Simulation summary

| crystal | symmetry | case | theory | calculated bandgap [eV] | observed |
|---|---|---|---|---|---|
| Yb2ScInO (ytterbium scandium indium oxide) | P4/mmm | - | HSE | 0.00 | - |
| Sn2CGe | I-42d | - | MS2 | 0.00 | - |
| AgGaGeSe4 | I-4 | -1.2% strain applied along the [100] axis | GW (G0W0@HSE06) | 2.52 | unstrained AgGaGeSe4 (tetragonal): band gap 2.27 eV |
| MgCd2Hg3Te6 | P3m1 | - | HISS | 0.92 | - |
| AgCuZnSiSe4 | I-4 | +1% biaxial strain in the (100) plane | HSE | 1.41 | - |
| rutile SnO2 | - | -3% isotropic strain within the (110) plane | HSE | 3.45 | SnO2 (P42/mnm): band gap 3.6 eV (n-type) |
| Al3BN2P2 | P-4m2 | - | BEEF-vdW | 0.60 | - |
| B27 TiSi | - | - | N12-SX | 0.00 | band gap 0 eV (metallic, no gap) |